Calculations on the Ta_Hf–Mg_Hf pair in ferroelectric orthorhombic hafnium oxide with HSE yield a binding energy (positive if they attract) (Mg_Hf(-2) + Ta_Hf(+1) → Mg_Hf–Ta_Hf(-1)) of 0.50 eV and a binding energy (positive if they attract) (Mg_Hf(-2) + Ta_Hf(0) → Mg_Hf–Ta_Hf(-2)) of 0.16 eV.
Calculations on the N_O–La_Zr pair in monoclinic zirconia with r²SCAN (remark: the host may rearrange around La_Zr–N_O(+5); La_Zr–N_O(+5) may not be converged) yield a binding energy (positive if they attract) (La_Zr(0) + N_O(+5) → La_Zr–N_O(+5)) of 1.19 eV.